Simulation summary

We ran r²SCAN+rVV10 on Sr2Bi4Ti5O18 [P1] and found that its V/N is 12 A^3/atom.